Calculated properties

[DFT (r2SCAN)] WRu2Zn [Fm-3m]: formation energy = -0.18 eV per atom
[TPSS] FeIr5 [Cmmm], -1.2% uniaxial strain along [100]: net magnetic moment = 0.00 μB per atom
[r²SCAN-L] Mg2LaZn3 [No. 191]: density of states within about 0.2 eV of the Fermi level = 0.443 states/eV per atom
[SG4] CdPbSe2 [No. 26]: mean electron effective mass = 0.45 electron masses
[WC] Pb3CdSn2Se6 [Amm2]: density of states within about 0.4 eV of the Fermi level = 0.071 states/eV per atom
[r²SCAN+D3(BJ)] SrZrSi2O7 [C2], +2% biaxial strain in the (001) plane: lowest optical phonon at the zone centre (negative if imaginary) = 49.00 cm⁻¹, mean electronic relative permittivity = 3.193, long-wavelength refractive index (mean over directions) = 1.787
[MACE-MPA-0+D3(BJ) (machine-learned potential)] Sr2SnO4 [No. 64], under biaxial strain of -3% in the (100) plane (remark: without LO-TO splitting): highest zone-center phonon frequency = 768 cm⁻¹
[DFT (r2SCAN)] LaAgGa2Al [No. 119]: bulk modulus = 84 GPa
[vdW-DF3-opt1] IrPdO2 [No. 166]: volume = 12.5 Å³ per atom
[DFT (r2SCAN)] AlGa3GeO8 [No. 8]: lowest optical phonon at the zone centre (negative if imaginary) = 113.7 cm⁻¹, mean electronic relative permittivity = 3.466, long-wavelength refractive index (mean over directions) = 1.862
[SOGGA11-X] CaAl2Se4 [No. 66]: calculated band gap = 5.58 eV
[B1WC] Al3NP2 [No. 44], P = 10 GPa: calculated smallest direct gap = 0.874 eV